Calculated properties

Q: What does r2SCAN+rVV10 give for Rb2HfTaTe6 (space group Fm-3m)?
A: The shear elastic modulus is 22 GPa and the elastic modulus is 58 GPa.